First-principles data

When Ba2InZrO6 [Fm-3m] is calculated with DFT (r2SCAN), the elastic constant (C11) is 241 GPa, the elastic constant (C12) is 74.9 GPa and the elastic constant (C44) is 59.5 GPa.

We ran DFT (r2SCAN) on Ba2PtGa3 [Pmm2] and found that its states at the Fermi level per eV per atom of its element (Ba 5d) is 0.38, its states at the Fermi level per eV per atom of its element (Pt 5d) is 0.22, its states at the Fermi level per eV per atom of its element (Ga 4s) is 0.036 and its states at the Fermi level per eV per atom of its element (Ga 4p) is 0.46.